RbHgBr<sub>3</sub> (C2/m), (0 0 1)-oriented surface, thickness t = 15.3 Å | HSE06 | mean distance to the nearest neighbour 2.791 Å | distance between the film's outermost nuclei 13.30 Å | shortest distance between two atoms 2.552 Å